DFT results

ωB97M-V//ωB97X-D3(BJ) predicts that the product complex of the gas-phase reaction Hf(CH3)2Cp2 + SiCl(OSiH3)3 → Hf(CH3)Cp2Cl + Si(CH3)(OSiH3)3 (singlet; second reactant: a molecular model of a chloride; surface modeled: silica) (remark: not checked against measurements) has a H − H(separated reactants) at 298 K of -143.5 kJ mol⁻¹.

B3LYP-D4/C-PCM with no outer waters predicts that aqueous [In(HO2)(H2O)5]²⁺ (octahedral, singlet, ligand bound by 1 O, protonated at O; ligand, in any protonation state: peroxide) has a distance from the most positive H to its bonded O atom of 0.974 Å, a ZPE correction of 369.0 kJ mol⁻¹ and a coordination number of In of 6.

ωB97M-V on a saddle from the learned potential OrbMol-v2 predicts that the formation of SiH$_3$SiH$_2$ and HBr from Si$_2$H$_6$ and a free Br atom via gas-phase abstraction (remark: not checked against measurements; DFT didn't confirm this saddle) has a relative electronic energy of the doublet TS (separated reactants = 0) of 0.7 kJ mol⁻¹.

RPBE predicts that substitutional Si on the Al sublattice at the Σ5 (310)/[001] STGB in θ-CuAl$_2$ (one solute atom per 0.91 nm²) (remark: not checked against measurements) has an energy change on moving the solute from a substitutional site in bulk CuAl$_2$ to the most stable segregation site of -0.19 eV.

ωB97M-V//ωB97X-D3(BJ) predicts that the gas-phase dissociative electron attachment e⁻ + GaH(OiPr) → GaH⁻ + OiPr (remark: not checked against measurements) has a thermochemical reaction threshold ΔE(0 K) of 2.24 eV.

DFT-r2SCAN gives the asymmetric 22° (10 $\bar{9}$ $\bar{1}$ 7)/(5 $\bar{1}$1 6 7) grain boundary in hcp Ru (remark: not checked against measurements) a GB energy of 2.03 J m-2.

RPBE ΔSCF on r²SCAN+rVV10 geometries predicts that a surface Ti atom (bonded to 8 Si, and to Cl and Mo of the adsorbate; 0.1 Å above the adsorbate-free surface's top heavy atom) beside reacted MoO2Cl2 (split into ClMoO2 (on Si and Ti) and Cl (on Ti)) on pristine C54 TiSi$_2$(001) (coverage 0.64 per nm²) (remark: its lab check passed, but had no case like this; the thin slab distorts; the surface is metastable, as it has a lower form; its calibration, in a metal, may not carry over; other products may be lower) has a binding energy of the Ti 2p3/2 photoemission line (zero at the Fermi level, calibrated using one measured line) of 453.97 eV.

DFT-HSE06 gives Co on the Sn site in rutile SnO$_2$ a d$_{min}$(Co–O), q = +3 of 1.76 Å, a magnitude of the Co displacement from its lattice site for defect charge +3 of 0.27 Å, a d$_{min}$(Co–O), q = 0 of 1.92 Å, a magnitude of the Co displacement from its lattice site for defect charge 0 of 0.00 Å, a d$_{min}$(Co–O), q = -1 of 2.01 Å and a magnitude of the Co displacement from its lattice site for defect charge -1 of 0.00 Å.

HSE06 on r²SCAN geometries predicts that an In atom (bonded to 6 O; 3.51 Å from the defect) at an O vacancy (charge 0; the missing O was bonded to 2 Ga and 1 Zn; nearest metals Ga at 1.4 Å, Ga at 1.4 Å, Zn at 2.1 Å, In at 3.1 Å and Zn at 3.2 Å) in amorphous In-Ga-Zn oxide (In:Ga:Zn = 1:1:2) (remark: such values missed their lab check, which had only other elements; a learned potential made the glass) has a QCC C_Q for In-115 of 200 MHz.

HSE06 + Boltzmann transport with a constant mean free path gives HfCo6Ge6 (space group P6/mmm) (r2SCAN structure) (remark: the same calculation in r2SCAN missed its lab check; so anisotropic that a polycrystal's value can lie far from the mean) a n$_H$(295 K) from the magnitude of the mean Hall coefficient of 3.47 ×10²² cm⁻³ and a 295 K Hall mobility per nm of MFP of 1.09 cm²/(V s).

r²SCAN-D4//ωB97X-D3(BJ) predicts that electron-impact ion-pair formation from gas-phase SiH$_2$(C$_2$H$_4$) giving rearranged SiH(C$_2$H$_4$)⁺ and H⁻ (remark: not checked against measurements) has a thermochemical reaction threshold ΔE(0 K) of 10.12 eV.

ωB97M-V//ωB97X-D3(BJ) predicts that the gas-phase dissociation RuCp(SiH3)(CO)⁻ (rearranged) → RuCp(CO)⁻ + SiH3 (remark: not checked against measurements) has a D(0 K) of 3.67 eV.

r²SCAN+rVV10 gives an unsupported 12-cation-layer Hf$_{0.5}$Zr$_{0.5}$O$_2$ (010) slab cleaved from the monoclinic P21/c phase (Hf and Zr in alternate planes, bare) (remark: not checked against measurements) a ⟨q$_{Bader}$⟩ of cations in cation layer 1 (numbered from the higher-E$_{vac}$ side) of 2.61 e, a ⟨q$_{Bader}$⟩ of cations in cation layer 2 (numbered from the higher-E$_{vac}$ side) of 2.65 e, a ⟨q$_{Bader}$⟩ of cations in cation layer 3 (numbered from the higher-E$_{vac}$ side) of 2.66 e, a ⟨q$_{Bader}$⟩ of cations in cation layer 4 (numbered from the higher-E$_{vac}$ side) of 2.66 e, a ⟨q$_{Bader}$⟩ of cations in cation layer 5 (numbered from the higher-E$_{vac}$ side) of 2.66 e and a ⟨q$_{Bader}$⟩ of cations in cation layer 6 (numbered from the higher-E$_{vac}$ side) of 2.66 e.

rev-vdW-DF2 gives free-standing 2H-MoS$_2$ monolayer with an Cr interstitial inside the layer (remark: the same atoms are lower as another defect; its spin or shape changed in this method; such values missed their lab check) a (0/+) level relative to the valence band maximum of 0.19 eV, a (0/+) level's depth below the conduction band minimum of 1.54 eV, a (+1/0) charge transition level relative to the vacuum level of -5.97 eV, a (-/0) level relative to the valence band maximum of 1.73 eV, a (-/0) level's depth below the conduction band minimum of 0.00 eV and a (0/-1) charge transition level relative to the vacuum level of -4.43 eV.

DFT-r2SCAN gives a Zn atom (neighbours O at 1.92, 1.95, 1.96 and 2.03 Å; nearest metal Zn at 2.87 Å; 4.13 Å from the defect) at an O vacancy (charge +1; the missing O was bonded to 1 In and 2 Zn; nearest metals Zn at 1.5 Å, In at 2.0 Å, Zn at 2.6 Å, Zn at 3.3 Å and Zn at 3.4 Å) in amorphous In-Ga-Zn-O (In:Ga:Zn = 2:1:3) (remark: a learned potential made the glass; it may ionize in a larger cell; this form is never the stable one in HSE06) a s contribution to the local spin moment in the PAW sphere of 0.006 electrons, a p component of the local spin magnetization in the PAW sphere of 0.006 electrons and a spin-up minus spin-down d occupation in the atom's PAW sphere of 0.005 electrons.

ωB97M-V//ωB97X-D3(BJ) gives gaseous Mo(O2CH)3 (name: tris(formato)molybdenum) a cation relaxation energy (E$_{relaxed}$ − E$_{neutral}$ geometry) of -0.77 eV and a ΔE$_{relax}$ (anion, neutral geometry → anion geometry) of -0.74 eV.